DFT results

[harmonic transition-state theory on r²SCAN+rVV10//rev-vdW-DF2] HCl* → Cl* + H* on Cl-precovered Mo(321) (7.2 Cl atoms/nm²), in-plane cell area 1.11 nm² (remark: the same calculation in rev-vdW-DF2 missed its lab check on clean surfaces' barriers; the saddle has no imaginary mode on a rigid slab; any barrier to entering the layer is left out; the saddle is mainly another motion than the bond's breaking): decadic logarithm of the reactive sticking coefficient at 300 °C in the absence of blocking by the layer = -0.1
[harmonic transition-state theory on optB88-vdW//rev-vdW-DF2] the reaction Rh(acac)(cod)* → Rh(CH3C(O)CHC(CH2)O)(cod)* + H* on Rh(111) precovered with 5.7 CO per nm², 1.57 nm² cell, acac: acetylacetonate, cod: 1,5-cyclooctadiene (remark: the same calculation in rev-vdW-DF2 missed its lab check on clean surfaces' barriers; any barrier to entering the layer is left out; may be too fast, as any rise to the separated fragments isn't counted): decadic logarithm of the reactive sticking coefficient at 300 °C in the absence of blocking by the layer = 0.0
[harmonic transition-state theory on RPBE//rev-vdW-DF2] BH3(ads) → BH2(ads) + H(ads) on Ir(211) at a B precoverage of 3.7 nm⁻², in-plane cell area 1.09 nm² (remark: no saddle was found on the path): reactive sticking coefficient at 300 °C (log10) = 0.0
[harmonic transition-state theory on rev-vdW-DF2] step N2H4* → NH2NH* + H* on DMBD-precovered Ru(0001) (1.3 DMBD/nm²), 1.59 nm² cell, dmbd: 2,3-dimethylbutadiene (remark: this method missed its lab check on clean surfaces' barriers; any barrier to entering the layer is left out): decadic logarithm of the reactive sticking coefficient at 300 °C in the absence of blocking by the layer = 0.0